amorphous InGaZnO4 of low density (5.24 g/cm³), O atom (bonded to 3 Ga; 3.93 Å from the defect) at interstitial H (charge -1; as H on metal; nearest metals Zn at 1.7 Å, Zn at 1.8 Å, Ga at 3.3 Å, In at 3.5 Å and In at 3.6 Å) by LAK on r²SCAN geometries (remark: such values missed their lab check; a learned potential made the glass; usually not the lowest form at this charge; includes a lasting rearrangement of the glass) → ¹⁷O quadrupole coupling C_Q (eQV_zz/h) 4.77 MHz